formula	case	theory	remark	result
adsorbed layer of ethylbenzene (PhEt) molecules on the (110) face of Mo	1.75 nm² cell, PhEt: ethylbenzene	rev-vdW-DF2	not checked against measurements; a forced packing, past saturation	average binding energy per adsorbate at 2.9 per nm², with negative meaning bound -1.91 eV
surface-bound CO on the (101̄5) facet of ruthenium	1.35 nm² of surface per periodic cell	r²SCAN+rVV10//rev-vdW-DF2	a forced packing, past saturation	average binding energy per adsorbate at 17.7 per nm², with negative meaning bound -1.41 eV
an adlayer of NO on Co/Si-terminated CoSi2(110)	1.21 nm² cell	RPBE//rev-vdW-DF2	not checked against measurements; a forced packing, past saturation	average binding energy per adsorbate at 12.4 per nm², with negative meaning bound -1.00 eV
an adlayer of N(CH3)3 on Rh(111)	1.01 nm² cell	rev-vdW-DF2	at best metastable in rev-vdW-DF2	average binding energy per adsorbate at 4.0 per nm², with negative meaning bound -0.67 eV
NH₃* adlayer on Mo–Si-terminated tetragonal MoSi₂(110)	1.25 nm² of surface per periodic cell	optB88-vdW//rev-vdW-DF2	not checked against measurements; the program warned about an electronic state	average binding energy per adsorbate at 5.6 per nm², with negative meaning bound -0.88 eV
surface-bound PF₃ on the (111) facet of iridium	1.03 nm² of surface per periodic cell	rev-vdW-DF2	at best metastable in rev-vdW-DF2; a forced packing, past saturation	average binding energy per adsorbate at 7.8 per nm², with negative meaning bound -0.17 eV